crystal & space group & theory & inverse screening length μ [Å⁻¹] \\
\hline
rhombohedral In$_2$Se$_2$S & R3m, No. 160 & a fit to the RPA's screening (on r2SCAN's bands) & 1.21 \\
Cs2PoI6 & Fm-3m & a fit to the RPA's screening (on r2SCAN's bands) & 1.10 \\
triclinic As$_8$P$_8$Te$_4$ & P$\bar{1}$, No. 2 & a fit to the RPA's screening (on r2SCAN's bands) & 1.16 \\
cubic perovskite caesium tin chloride & - & a fit to the RPA's screening (on r2SCAN's bands) & 1.09 \\
Hg3Ga4Se9 & C2 & a fit to the RPA's screening (on r2SCAN's bands) & 1.20 \\
triclinic Rb$_2$SbBrCl$_4$ & P1, No. 1 & a fit to the RPA's screening (on r2SCAN's bands) & 1.22 \\
fluoroperovskite caesium calcium fluoride & - & a fit to the RPA's screening (on r2SCAN's bands) & 1.41 \\
tetragonal MgH$_5$B & I$\bar{4}$, No. 82 & a fit to the RPA's screening (on r2SCAN's bands) & 1.16 \\
monoclinic ZnAl$_2$S$_4$ (zinc aluminum sulfide) & Pc, No. 7 & a fit to the RPA's screening (on r2SCAN's bands) & 1.26 \\
cubic AgCs$_4$H$_3$ & Pm$\bar{3}$m, No. 221 & a fit to the RPA's screening (on r2SCAN's bands) & 1.01 \\
orthorhombic KCs$_2$P & Pmmn, No. 59 & a fit to the RPA's screening (on r2SCAN's bands) & 1.10 \\
cadmium thiogallate (CdGa$_2$S$_4$) & - & a fit to the RPA's screening (on r2SCAN's bands) & 1.24 \\
Na2GeP2Se6 & C2/m & a fit to the RPA's screening (on r2SCAN's bands) & 1.15 \\
ZrSiO4 & I41/amd & a fit to the RPA's screening (on r2SCAN's bands) & 1.46 \\
rhombohedral BiLiTe$_2$ & R$\bar{3}$m, No. 166 & a fit to the RPA's screening (on r2SCAN's bands) & 1.14 \\
rhombohedral ordered TlBr$_{0.5}$Cl$_{0.5}$ & R$\bar{3}$m, No. 166 & a fit to the RPA's screening (on r2SCAN's bands) & 1.13 \\
cubic K$_2$SeBr$_6$ (potassium hexabromoselenate(IV)) & Fm$\bar{3}$m, No. 225 & a fit to the RPA's screening (on r2SCAN's bands) & 1.15 \\
rhombohedral SnSr$_3$Se$_4$ & R3m, No. 160 & a fit to the RPA's screening (on r2SCAN's bands) & 1.17 \\
orthorhombic CaTlI$_3$ & Cmcm, No. 63 & a fit to the RPA's screening (on r2SCAN's bands) & 1.16 \\
orthorhombic silicon diphosphide & Pnma, No. 62 & a fit to the RPA's screening (on r2SCAN's bands) & 1.22 \\
hexagonal CdRbAs & P6$_3$/mmc, No. 194 & a fit to the RPA's screening (on r2SCAN's bands) & 1.09 \\
hexagonal BaNaP & P$\bar{6}$2m, No. 189 & a fit to the RPA's screening (on r2SCAN's bands) & 1.14 \\
rhombohedral ordered GeSe$_{0.5}$S$_{0.5}$ & R3m, No. 160 & a fit to the RPA's screening (on r2SCAN's bands) & 1.25 \\
Hg2GeS4 & I-4 & a fit to the RPA's screening (on r2SCAN's bands) & 1.25 \\